First-principles data

HISS+SOC run on Nb2WVC4 [Cm] finished: density of states within about 0.2 eV of the Fermi level = 0.297 states/eV per atom
DFT-r2SCAN run on Ti4O [Pm-3m], on the lattice of Zr4O (remark: without LO-TO splitting) finished: top optical phonon = 273 cm-1
DFT-HSE06 run on ordered Rb0.5Li0.5Br [Immm], +0.75% uniaxial strain along [100] finished: calculated smallest direct gap = 5.419 eV
DFT-r2SCAN run on BaLaNO [Cm] finished: lattice constant a = 6.596 Å, lattice constant b = 3.809 Å, lattice constant c = 6.723 Å, density = 6.372 g/cm³, mean distance to the nearest neighbour = 2.608 Å, mean distance from Ba to its 6 nearest neighbours = 2.839 Å
DFT-PBEsol run on Ca2Rh3As [R-3m], +1% biaxial strain in the (0001) plane finished: volume = 17.3 Å³/atom
DFT-r2SCAN run on ZrSi2-type hafnium disilicide, +1% biaxial strain in the (010) plane finished: lowest optical phonon at the zone centre (negative if imaginary) = 107.6 cm⁻¹
DFT-PBEsol run on RbNaLiAs [R3m] (remark: without LO-TO splitting) finished: top optical phonon = 311 cm-1
DFT-HSE06 run on Sc5Cr [Cmmm] (remark: not the ground state; doubtful) finished: volume = 23.5 Å³/atom